At the r2SCAN+SOC level, La at the Ba position (La_Ba) in AuBa₂ (#139) (1 in 18) shows a density of states within about 0.4 eV of the Fermi energy of 0.895 states/eV per atom. According to r2SCAN+SOC, Na substituting for Zr (12-fold site) in Zr3TiRh4 (P4/mmm) (1 in 12) has a density of states within about 0.4 eV of the Fermi energy of 0.875 states/eV per atom.